1. reaction Rh(EtCp)(cod)* → Rh(cyclo[C(CHCH3)CHCHCHCH])(cod)* + H* on Rh(211) precovered with 11.2 H per nm², 1.78 nm² cell, cod: 1,5-cyclooctadiene: harmonic transition-state theory on rev-vdW-DF2 (remark: this method missed its lab check on clean surfaces' barriers; an adsorbate's ring lies on the surface, and has nearly left its metal; may be too fast, as any rise to the separated fragments isn't counted) log10 of the forward rate constant in s⁻¹ (200 °C) 6.7, log10 of the forward rate constant in s⁻¹ (300 °C) 7.8, log10 of the forward rate constant in s⁻¹ (400 °C) 8.5
2. reaction Pt(CH3)2(Cp)* → Pt(CH3)(Cp)* + CH3* on Si-terminated PtSi(011) (axes b < a < c): harmonic transition-state theory on rev-vdW-DF2 (remark: this method missed its lab check on barriers) log10 of the forward rate constant in s⁻¹ (200 °C) 7.6, log10 of the forward rate constant in s⁻¹ (300 °C) 8.5, log10 of the forward rate constant in s⁻¹ (400 °C) 9.1
3. step from cyclo[C(CH3)CH(O)CHCCH]* and O* (initial state) to cyclo[C(CH3)CCCHCH(O)]* and OH* (final state) on the Ir(100) facet: harmonic transition-state theory on RPBE//rev-vdW-DF2 log10 of the forward rate constant in s⁻¹ (200 °C, per site at unit coverages) -1.5, log10 of the forward rate constant in s⁻¹ (300 °C, per site at unit coverages) 1.0, log10 of the forward rate constant in s⁻¹ (400 °C, per site at unit coverages) 2.8, log10 of the backward rate constant in s⁻¹ (300 °C, per site at unit coverages) 0.0
4. elementary step CH3CH(CH3)OH* → CH3CH(CH2)OH* + H* on Cl-covered Ru(0001) with 5.9 preadsorbed Cl atoms per nm², surface cell area 1.02 nm²: harmonic transition-state theory on rev-vdW-DF2 (remark: this method missed its lab check on clean surfaces' barriers; may be too fast, as any rise to the separated fragments isn't counted) log10 of the forward rate constant in s⁻¹ (200 °C) 5.6, log10 of the forward rate constant in s⁻¹ (300 °C) 6.6, log10 of the forward rate constant in s⁻¹ (400 °C) 7.4
5. the reaction Ti(CH3)Cl3* + H* → Ti(CH3)Cl2* + HCl* on Si/Ti-terminated C54-TiSi2(131) (axes a < b < c): harmonic transition-state theory on r²SCAN+rVV10//rev-vdW-DF2 (remark: the same calculation in rev-vdW-DF2 missed its lab check on barriers; the path's real top is probably higher; probably too high; only an estimate, as no saddle converged; a reactant or product has no intact minimum) log10 of the forward rate constant in s⁻¹ (200 °C, per site at unit coverages) -8.6, log10 of the forward rate constant in s⁻¹ (300 °C, per site at unit coverages) -4.5, log10 of the forward rate constant in s⁻¹ (400 °C, per site at unit coverages) -1.6
6. reaction Mo((CH3)3CN)2(N(CH3)2)2* + H* → Mo((CH3)3CN)2(N(CH3)2)* + HN(CH3)2* on Mo/Si-terminated tetragonal MoSi2(110): harmonic transition-state theory on RPBE//rev-vdW-DF2 log10 of the forward rate constant in s⁻¹ (200 °C, per site at unit coverages) 5.8, log10 of the forward rate constant in s⁻¹ (300 °C, per site at unit coverages) 7.3, log10 of the forward rate constant in s⁻¹ (400 °C, per site at unit coverages) 8.4, log10 of the backward rate constant in s⁻¹ (300 °C, per site at unit coverages) -8.6
7. the reaction SiH4* → SiH3* + H* on Ni/Si-terminated NiSi(111) precovered with 2.6 PF3 per nm², 1.16 nm² cell: harmonic transition-state theory on r²SCAN+rVV10//rev-vdW-DF2 (remark: the same calculation in rev-vdW-DF2 missed its lab check on clean surfaces' barriers) log10 of the forward rate constant in s⁻¹ (200 °C) 9.4, log10 of the forward rate constant in s⁻¹ (300 °C) 9.8, log10 of the forward rate constant in s⁻¹ (400 °C) 10.0, log10 of the backward rate constant in s⁻¹ (300 °C, per site at unit coverages) -2.9, log10 of the reaction probability per collision from the gas (300 °C, if the layer doesn't block it) -2.1
8. the reaction Mo((CH3)3CN)2(N(CH3)2)2* → Mo((CH3)3CN)2(CH3NCH2)(N(CH3)2)* + H* on Mo(110) precovered with 14.3 Zn per nm², 1.75 nm² cell: harmonic transition-state theory on optB88-vdW//rev-vdW-DF2 (remark: the same calculation in rev-vdW-DF2 missed its lab check on clean surfaces' barriers; may be too fast, as any rise to the separated fragments isn't counted) log10 of the forward rate constant in s⁻¹ (200 °C) -0.2, log10 of the forward rate constant in s⁻¹ (300 °C) 2.4, log10 of the forward rate constant in s⁻¹ (400 °C) 4.2, log10 of the reaction probability per collision from the gas (300 °C) -8.1
9. the reaction SiClCH2CHCH2* → SiCH2CHCH2* + Cl* on Co/Si-terminated CoSi2(110): harmonic transition-state theory on r²SCAN+rVV10//rev-vdW-DF2 (remark: the same calculation in rev-vdW-DF2 missed its lab check on barriers; the surface itself rearranges) log10 of the forward rate constant in s⁻¹ (200 °C) 6.5, log10 of the forward rate constant in s⁻¹ (300 °C) 7.8, log10 of the forward rate constant in s⁻¹ (400 °C) 8.7
10. bond scission SiH2I2* → SiHI2* + H* on Ru/Si-terminated CsCl-structure RuSi(110) bearing 6.2 coadsorbed CO per nm², surface cell area 0.97 nm²: harmonic transition-state theory on r²SCAN+rVV10//rev-vdW-DF2 (remark: the same calculation in rev-vdW-DF2 missed its lab check on clean surfaces' barriers; it may split as it lands) log10 of the forward rate constant in s⁻¹ (200 °C) 7.3, log10 of the forward rate constant in s⁻¹ (300 °C) 8.3, log10 of the forward rate constant in s⁻¹ (400 °C) 9.0
11. reaction SiH2Cl2* → SiHCl2* + H* on Si-terminated MnP-type RhSi(011) (axes b < a < c) precovered with 4.4 CH2CHCH2 per nm², surface cell area 1.58 nm²: harmonic transition-state theory on RPBE//rev-vdW-DF2 (remark: the layer rearranges into a higher form than its reference, and a lower one may exist; DFT didn't follow the whole path; the reactant is unbound in this method, so this means little) log10 of the forward rate constant in s⁻¹ (200 °C) -13.1, log10 of the forward rate constant in s⁻¹ (300 °C) -8.8, log10 of the forward rate constant in s⁻¹ (400 °C) -5.8
12. reaction TaH(NH3)Cp2* → TaHCp2* + NH3* on N-terminated ε-TaN(10-11): harmonic transition-state theory on r²SCAN+rVV10//rev-vdW-DF2 (remark: the same calculation in rev-vdW-DF2 missed its lab check on barriers; an adsorbate's ring lies on the surface, and has nearly left its metal; the barrier may be far too high, as the path may not begin at the reactant's lowest pose) log10 of the forward rate constant in s⁻¹ (200 °C) 4.4, log10 of the forward rate constant in s⁻¹ (300 °C) 6.0, log10 of the forward rate constant in s⁻¹ (400 °C) 7.1, log10 of the backward rate constant in s⁻¹ (300 °C, per site at unit coverages) -9.5
13. the reaction C2H2* → 2 CH* on Al/Cu-terminated η2-CuAl(001) (axes b < c < a): harmonic transition-state theory on rev-vdW-DF2 (remark: this method missed its lab check on barriers) log10 of the forward rate constant in s⁻¹ (200 °C) -8.9, log10 of the forward rate constant in s⁻¹ (300 °C) -5.1, log10 of the forward rate constant in s⁻¹ (400 °C) -2.4, log10 of the backward rate constant in s⁻¹ (300 °C, per site at unit coverages) -2.8, log10 of the reaction probability per collision from the gas (300 °C) -4.1
14. the reaction Ti(CH3)(NH2)Cp2* → Ti(CH3)Cp2* + NH2* on N/Ti-terminated TiN(100): harmonic transition-state theory on RPBE//rev-vdW-DF2 (remark: the barrier may be too low, as DFT didn't follow the whole path) log10 of the forward rate constant in s⁻¹ (200 °C) 4.5, log10 of the forward rate constant in s⁻¹ (300 °C) 6.1, log10 of the forward rate constant in s⁻¹ (400 °C) 7.3, log10 of the backward rate constant in s⁻¹ (300 °C, per site at unit coverages) 13.1
15. reaction CH3F* → CH3* + F* on Si-terminated ZrSi2(021) (axes c < a < b): harmonic transition-state theory on optB88-vdW//rev-vdW-DF2 (remark: the same calculation in rev-vdW-DF2 missed its lab check on barriers; a structure isn't fully relaxed) log10 of the forward rate constant in s⁻¹ (200 °C) 6.1, log10 of the forward rate constant in s⁻¹ (300 °C) 7.4, log10 of the forward rate constant in s⁻¹ (400 °C) 8.4, log10 of the backward rate constant in s⁻¹ (300 °C, per site at unit coverages) -14.8, log10 of the reaction probability per collision from the gas (300 °C) -4.8
16. reaction Ti(CH3CH(CH3)O)4* + H* → Ti(CH3CH(CH3)O)3* + CH3CH(CH3)OH* on Si/Ti-terminated Ti5Si3(0001): harmonic transition-state theory on optB88-vdW//rev-vdW-DF2 (remark: the same calculation in rev-vdW-DF2 missed its lab check on barriers; the program warned about an electronic state; the saddle is only one stage's, and another may be higher; a much lower path may exist; DFT didn't follow the whole path) log10 of the forward rate constant in s⁻¹ (200 °C, per site at unit coverages) -16.0, log10 of the forward rate constant in s⁻¹ (300 °C, per site at unit coverages) -10.9, log10 of the forward rate constant in s⁻¹ (400 °C, per site at unit coverages) -7.3, log10 of the backward rate constant in s⁻¹ (300 °C, per site at unit coverages) 0.7
17. Ni(iPr-amd)2(ads) → Ni(CH3CH(CH3)NC(CH3)NC(CH3)CH3)(iPr-amd)(ads) + H(ads) on CH3-precovered (2.4 per nm²) Al/Ni-terminated NiAl(110), 1.64 nm² cell, iPr-amd: N,N'-diisopropylacetamidinate: harmonic transition-state theory on RPBE//rev-vdW-DF2 (remark: the barrier may be far too high, as the path may not begin at the reactant's lowest pose; the surface itself rearranges; may be too fast, as any rise to the separated fragments isn't counted; the reactant is unbound in this method, so this means little) log10 of the forward rate constant in s⁻¹ (200 °C) 6.9, log10 of the forward rate constant in s⁻¹ (300 °C) 8.2, log10 of the forward rate constant in s⁻¹ (400 °C) 9.1
18. SiH3CH3(ads) → SiH2CH3(ads) + H(ads) over Cp-precovered (1.9 per nm²) Co/Si-terminated CoSi(100), surface cell area 1.56 nm²: harmonic transition-state theory on rev-vdW-DF2 (remark: this method missed its lab check on clean surfaces' barriers; it may split as it lands) log10 of the forward rate constant in s⁻¹ (200 °C) 11.9, log10 of the forward rate constant in s⁻¹ (300 °C) 12.1, log10 of the forward rate constant in s⁻¹ (400 °C) 12.2
19. reaction Al(C2H5)3* → Al(C2H5)2* + C2H5* on Al-terminated RuAl(100) precovered with 1.9 dmbd per nm², 1.61 nm² cell, dmbd: 2,3-dimethylbutadiene: harmonic transition-state theory on optB88-vdW//rev-vdW-DF2 (remark: the same calculation in rev-vdW-DF2 missed its lab check on clean surfaces' barriers; the layer rearranges into a higher form than its reference, and a lower one may exist; may be too fast, as any rise to the separated fragments isn't counted) log10 of the forward rate constant in s⁻¹ (200 °C) -1.4, log10 of the forward rate constant in s⁻¹ (300 °C) 1.3, log10 of the forward rate constant in s⁻¹ (400 °C) 3.1, log10 of the reaction probability per collision from the gas (300 °C, if the layer doesn't block it) -10.9
20. elementary step Cu(CH3N(CH3)CH2C(CH3)O)* → Cu* + CH3N(CH3)CH2C(CH3)O* on θ-CuAl2(101) with Al/Cu termination: harmonic transition-state theory on optB88-vdW//rev-vdW-DF2 (remark: the same calculation in rev-vdW-DF2 missed its lab check on barriers; the saddle has no imaginary mode on a rigid slab; the barrier may be too low, as DFT didn't follow the whole path; an earlier saddle may be higher) log10 of the forward rate constant in s⁻¹ (200 °C) 7.2, log10 of the forward rate constant in s⁻¹ (300 °C) 8.1, log10 of the forward rate constant in s⁻¹ (400 °C) 8.8, log10 of the backward rate constant in s⁻¹ (300 °C, per site at unit coverages) 6.5
21. reaction Al(N(CH3)2)(Cp)* → Al(Cp)* + N(CH3)2* on Al-terminated D023-ZrAl3(110): harmonic transition-state theory on optB88-vdW//rev-vdW-DF2 (remark: the same calculation in rev-vdW-DF2 missed its lab check on barriers) log10 of the forward rate constant in s⁻¹ (200 °C) 5.3, log10 of the forward rate constant in s⁻¹ (300 °C) 6.8, log10 of the forward rate constant in s⁻¹ (400 °C) 7.8, log10 of the backward rate constant in s⁻¹ (300 °C, per site at unit coverages) 5.8
22. AlH2(acac)* → AlH2* + acac* on Co(0001), acac: acetylacetonate: harmonic transition-state theory on optB88-vdW//rev-vdW-DF2 (remark: the same calculation in rev-vdW-DF2 missed its lab check on barriers; the path may rise further; only an estimate, as no saddle converged; a reactant or product has no intact minimum) log10 of the forward rate constant in s⁻¹ (200 °C) 4.4, log10 of the forward rate constant in s⁻¹ (300 °C) 5.7, log10 of the forward rate constant in s⁻¹ (400 °C) 6.6, log10 of the reaction probability per collision from the gas (300 °C) 0.0
23. reaction Hf(CH3O)(MeCp)(CH3)* → Hf(MeCp)(CH3)* + CH3O* on Hf/N-terminated HfN(100): harmonic transition-state theory on rev-vdW-DF2 (remark: this method missed its lab check on barriers) log10 of the forward rate constant in s⁻¹ (200 °C) 0.4, log10 of the forward rate constant in s⁻¹ (300 °C) 2.5, log10 of the forward rate constant in s⁻¹ (400 °C) 4.1, log10 of the backward rate constant in s⁻¹ (300 °C, per site at unit coverages) 5.3
24. Si2H6* + I* → SiH3SiH2* + HI* on the Si-terminated HfSi(210) surface (b < c < a): harmonic transition-state theory on r²SCAN+rVV10//rev-vdW-DF2 (remark: the same calculation in rev-vdW-DF2 missed its lab check on barriers; an adsorbate has partly split; the barrier may be too low, as DFT didn't follow the whole path; the barrier may be far too high, as the path may not begin at the reactant's lowest pose) log10 of the forward rate constant in s⁻¹ (200 °C, per site at unit coverages) -5.9, log10 of the forward rate constant in s⁻¹ (300 °C, per site at unit coverages) -2.4, log10 of the forward rate constant in s⁻¹ (400 °C, per site at unit coverages) 0.1, log10 of the backward rate constant in s⁻¹ (300 °C, per site at unit coverages) 6.7